First-principles data

With DFT (r2SCAN), we obtain for a free-standing 2.28 nm thick (112) film of titanium trialuminide (Al3Ti) (I4/mmm) (D022 structure, 10 atomic layers, 300 K, current along [1-10]) (remark: not checked against measurements; magnetic here, unlike the bulk, perhaps spuriously; functionals differ widely on its moments) a ballistic-limit G/W of 8.58 G₀/nm, a ballistic conductance per unit cross-sectional area of 0.291 ×10¹⁵ S/m², a per-area ballistic conductance ratio (G/A)/(G/A)_bulk of 0.589, a conductivity relative to bulk at the same constant relaxation time of 0.351 and a ratio of majority-spin to total ballistic conductance of 49 %.